Calculated properties

Compound, Case, Method, Remark, Result
"thermal ALD of WSi2 on Si-terminated tetragonal WSi2(112) from WBr5, then SiH3CH3", "doses: 10 Pa for 2 s then 100 Pa for 10 s, with 5 s purges", a mean-field microkinetic model on optB88-vdW//rev-vdW-DF2 (worse than guessing on published processes), "this model missed its lab check; growth from the precursor alone may be false; some by-products' volatility is assumed; saturation is unsure, as dense layers rebuild the surface; self-limited growth, off the film's composition; the amount may depend on the film's assumed reach", net Si growth per cycle at 300 °C 0.42 atoms/nm²; net W growth per cycle at 300 °C 0.51 atoms/nm²
"Si-terminated TiSi2(111) surface (C54 structure) dosed in turn with TiF4, Si2Cl6 and H2 during thermal ALD of TiSi2", "doses: 10 Pa for 2 s then 100 Pa for 10 s then 100 Pa for 10 s, with 5 s purges", a mean-field microkinetic model on rev-vdW-DF2 (worse than guessing on published processes), "this model missed its lab check; some by-products' volatility is assumed; saturation is unsure, as dense layers rebuild the surface; etching; that may be false, as this functional puts deposition too far uphill; the amount may depend on the film's assumed reach; etching may be this functional's error", net Si growth per cycle at 400 °C -1.3 atoms/nm²; net Ti growth per cycle at 400 °C -0.65 atoms/nm²
"TaSi2-on-TaSi2(10-12) thermal ALD (Si termination, Ta(N(CH3)2)5 first, SiHCl3 second, H2 third)", "doses: 10 Pa for 2 s then 100 Pa for 10 s then 100 Pa for 10 s, with 5 s purges", a mean-field microkinetic model on r2SCAN+rVV10//rev-vdW-DF2 (worse than guessing on published processes), "this model missed its lab check; the model has no sink for the precursor's carbon, so any that stays limits growth; saturation is unsure, as dense layers rebuild the surface; no growth of TaSi2, with solid TaC favoured; that may be false, as this functional puts deposition too far uphill", net Si growth per cycle at 400 °C -0.17 atoms/nm²; net Ta growth per cycle at 400 °C -0.085 atoms/nm²